DFT results

With r2SCAN+D3(BJ), we obtain for monoclinic Cu2VSeO3 in Cm, #8 a mean distance from the O site to its 3 nearest neighbours of 1.924 Å. Calculations on Al4Te3O3 in Cm with DFT-HSE06 yield a mean distance from the O site to its 3 nearest neighbours of 1.857 Å.